DFT results

When ZrInF5 in P2_1/c, monoclinic is calculated with r²SCAN, the F_vib(50 K) is 44 meV atom⁻¹, the F_vib(100 K) is 40 meV atom⁻¹, the F_vib(200 K) is 23 meV atom⁻¹, the F_vib(298 K) is -4 meV atom⁻¹, the F_vib(600 K) is -125 meV atom⁻¹ and the F_vib(1000 K) is -344 meV atom⁻¹.

We ran r2SCAN+U+rVV10 on CrBr2 in C2/m, monoclinic and found that its centroid of the Cr-projected phonon DOS is 172 cm-1 and its centroid of the Br-projected phonon DOS is 114 cm-1.

We ran r²SCAN on Bi2Ni4Zr2HfSb2 in I-42m, tetragonal (remark: without LO-TO splitting) and found that its highest optical phonon frequency at Γ is 231 cm-1.

When orthorhombic Ga2Se3 (T = 600 K) is calculated with r2SCAN+rVV10, the median mean free path of heat-carrying phonons is 20 nm, the median phonon group velocity (heat-carrying modes) is 1.9 km/s and the thermal-conductivity-weighted median phonon lifetime is 10 ps.